According to r²SCAN, Ca<sub>4</sub>LaYSe<sub>6</sub> (space group No. 12) has a D<sub>calc</sub> of 4.584 g/cm^3, an avg. NN distance r<sub>NN</sub> of 2.943 Å, a lattice parameter a of 21.91 Å, a b-axis lattice constant of 4.170 Å, a c-axis length of 7.238 Å and a conventional unit cell angle β of 109.2 °.